{"compound": "orthorhombic Tm2NbCo2", "space_group": "Immm, No. 71", "method": "r2SCAN meta-GGA", "mass per unit volume [g/cc]": 9.83, "energy above the lowest-energy combination of other phases [meV atom⁻¹]": 59, "N(EF) [per eV per atom]": 0.62}
{"compound": "Hf3V/ZrO2 stack", "method": "r2SCAN meta-GGA", "remark": "a learned potential made the glass", "vacuum WF of the gate electrode with the dielectric removed [eV]": 3.59, "unrelaxed work of adhesion [J/m2]": 4.67}
{"compound": "Bi2Se3 monolayer on a Ta2Se electrode", "method": "r2SCAN+rVV10", "rigid work of separation [J/m2]": 0.323, "interfacial spacing [Å]": 3.24, "contact work function [eV]": 3.86, "vacuum level with the sheet relative to that without it [eV]": 0.790}
{"compound": "Fm-3m Al (110) on Fm-3m YB12 (110)", "method": "r2SCAN+rVV10", "work of separation (WoS) [J/m2]": 2.46, "shortest nearest-neighbor distance across the interface [Å]": 2.09, "work function difference (Al minus YB12) [eV]": 0.654}
{"compound": "I4/mcm Mo5Si3 (101) on P63/mmc Ti2GaC (0001)", "method": "r2SCAN+rVV10", "work of separation (WoS) [J/m2]": 4.57, "shortest nearest-neighbor distance across the interface [Å]": 2.40, "work function difference (Mo5Si3 minus Ti2GaC) [eV]": -0.133}
{"compound": "Fm-3m CaF2 (110)/Pn-3m Ag2O (110) interface", "method": "r2SCAN+rVV10 with HSE06 band edges", "ΔEv (CaF2 relative to Ag2O) [eV]": -3.49, "ΔEc (CaF2 relative to Ag2O) [eV]": 4.97}
{"compound": "F-43m GaAs(111)B on Pnma SnSe(100)", "method": "r2SCAN+rVV10 with HSE06 band edges", "ΔEv (GaAs relative to SnSe) [eV]": 0.426, "ΔEc (GaAs relative to SnSe) [eV]": 0.749}
{"compound": "Pmmn Cu3Ge (001) on P-3m1 Pr2O2S (01-11)", "method": "r2SCAN+rVV10", "shortest nearest-neighbor distance across the interface [Å]": 1.91, "potential step due to the interface dipole [eV]": 1.04}
{"compound": "Im-3m V (110) on top of Fm-3m LaP (100), fit 2", "method": "r2SCAN+rVV10 with HSE06 band edges", "remark": "this method failed a lab check: a barrier's change between two metals on one substrate", "n-type SBH [eV]": -0.571, "p-type SBH [eV]": 0.646}
{"compound": "P-4m2 CdZnTe2 (100) [zincblende (110)]/P63/mmc MoTe2 (0001) interface, fit 2", "method": "r2SCAN+rVV10 with HSE06 band edges", "ΔEv (CdZnTe2 relative to MoTe2) [eV]": -0.0729, "ΔEc (CdZnTe2 relative to MoTe2) [eV]": 0.248}
{"compound": "I4/mmm Ba4Sb2O (001)/R-3c Al2O3 (11-23) interface", "method": "r2SCAN+rVV10 with HSE06 band edges", "ΔEv (Ba4Sb2O relative to Al2O3) [eV]": 4.40, "ΔEc (Ba4Sb2O relative to Al2O3) [eV]": -2.84}
{"compound": "Fm-3m Ni (100) on top of P42/mnm MnF2 (100)", "method": "r2SCAN+rVV10 with HSE06 band edges", "remark": "this method failed a lab check: a barrier's change between two metals on one substrate", "n-type SBH [eV]": 3.01, "p-type SBH [eV]": 1.80}